Simulation summary

r2SCAN gives an O atom (bonded to 1 In and 3 Zn; 2.95 Å from the defect) at interstitial H (charge -1; as a hydroxyl; nearest metals Zn at 2.5 Å, Zn at 2.5 Å, Zn at 2.5 Å, Zn at 2.6 Å and Zn at 3.1 Å) in amorphous In-Zn oxide (In:Zn = 1:5) (remark: such values missed their lab check; a learned potential made the glass; it may ionize in a larger cell; metals trap two of the electrons, and in HSE06 such forms are almost never as stable as charge +1; the sign means little, as η is near 1) a NQCC C_Q for ¹⁷O of 1.59 MHz and a η (EFG) of 0.93.